compound & symmetry & method & excess of the smallest direct bandgap over the fundamental bandgap at the DD-r2SCANH level [eV] \\
\hline
KCu3S2 & C2/m & DD-r2SCANH with spin-orbit coupling & 0.08 \\
LiN$_2$Ta & R$\bar{3}$m & DD-r2SCANH with spin-orbit coupling & 0.73 \\
rhombohedral alite (tricalcium silicate) & - & DD-r2SCANH & 0.00 \\
Al$_6$Ba$_4$O$_{14}$ & R3m & DD-r2SCANH with spin-orbit coupling & 0.00 \\
BaGa$_2$Te$_4$ & I422 & DD-r2SCANH with spin-orbit coupling & 0.60 \\
Ir4Si3As2Te3 & P-1 & DD-r2SCANH with spin-orbit coupling & 0.00 \\
MgO$_{13}$Te$_6$ & R$\bar{3}$ & DD-r2SCANH with spin-orbit coupling & 0.08 \\
F$_4$Pb$_2$SeZn & Imm2 & DD-r2SCANH with spin-orbit coupling & 0.00 \\